Simulation summary

Within r2SCAN meta-GGA, Al at the fcc Rh Σ9 (114)[1-10] symmetric tilt GB (one solute per 1.23 nm² of boundary area) (remark: only its sign was checked against measurements; the host has moments that may be an artifact; the fracture surfaces are metastable) is found to have a Rice-Wang embrittlement energy per solute atom, signed negative for embrittlers and positive for cohesion enhancers, solute at its lowest-energy site on either fracture surface of -0.27 eV and a work of separation with solute minus that without, per area (solute at the most stable site of either fracture surface) of -0.04 J/m^2.

wurtzite-structure Al0.75Sc0.25N with 2.08% of its cation sites occupied by La (zero external stress, random alloy modelled by one Al35Sc12LaN48 SQS) was studied in r2SCAN meta-GGA (remark: the same calculation in r2SCAN+rVV10 missed its lab check), where its thickness coupling coefficient kt² equals 14.1 %.

Cl substituting for one Sc atom at a depth of 4.8 Å in Sc-terminated ScSi(010) (axes c < a < b, Cl relaxes off the site) was studied in rev-vdW-DF2 (remark: metastable, as a structure with a displaced host atom lies over 1 eV lower), where its height h of Cl above the top atoms of the bare surface equals -3.80 angstrom, its Cl off-centering distance equals 1.02 angstrom, its nearest Cl–Si separation equals 2.35 angstrom, its nearest Cl–Sc separation equals 2.84 angstrom, its Bader effective charge of Cl equals -0.83 e and its maximum host-atom displacement equals 0.62 angstrom.

9R Li (R-3m) (averaged over orientations, single crystal with fully diffuse surfaces) was studied in PBEsol + a Boltzmann size-effect model (remark: not checked against measurements), where its square-wire resistivity at 295 K and 5 nm linewidth equals 29.0 μΩ·cm, its square-wire resistivity at 295 K and 10 nm linewidth equals 19.4 μΩ·cm, its square-wire resistivity at 295 K and 20 nm linewidth equals 14.5 μΩ·cm and its square-wire resistivity at 295 K and 50 nm linewidth equals 11.7 μΩ·cm.